Calculated properties

Compound	Symmetry	Case	Theory	Remark	Electron effective mass [m_e]
boron oxide-I	-	-	DFT (PBEsol)	-	1.62
AgGaSeS	I212121	-1% biaxial strain in the (001) plane	GLLB-SC	-	0.14
octalithium plumbate (Li8PbO6)	R-3	-	DFT (PBE)	-	0.69
CdHgZn2S4 (cadmium mercury zinc sulfide)	P3m1	P = 8 GPa	PBE+D3(BJ)	-	0.13
GaB2As3	Imm2	-0.5% (001) biaxial strain	DFT (PBE)	-	0.32
Sr2YInSe5	Cmc21	on the lattice of Ba2YInSe5	DFT-LDA	-	0.19
SnGe2N4	Pm	-2.25% uniaxial strain along [100]	DFT (PBE)	-	0.18
CsRbZrF6 (cesium rubidium zirconium fluoride)	P3m1	-	optB88-vdW	-	3.57
Pb2STe	Pmm2	+3% (100) biaxial strain	DFT (PBEsol)	doubtful: the gap is so narrow that the bands may be inverted	0.21
Ge2SSe	Pmn2_1	-	optB88-vdW	-	0.31
Mg2GeSiO6	Cc	+1.2% uniaxial strain along [010]	DFT (r2SCAN)	-	0.46
InGa7Se8 (indium gallium selenide)	P3m1	strained +3.6% in shear between [1-100] and [0001]	PBE+D3(BJ)	-	0.10